Crystal	Symmetry	System	Theory	Remark	Surface formation energy [J m-2]
ordered Sc$_{2}$Ga$_{0.5}$Al$_{0.5}$N(11$\bar{2}$0) slab	#187	thickness t = 4.8 Å	HSE06	doubtful: it includes the strain energy of another functional's geometry	1.6
Pd1 Ta2(010) slab	#69	thickness t = 12.8 Å	MACE-MPA-0 (machine-learned potential)	-	2.2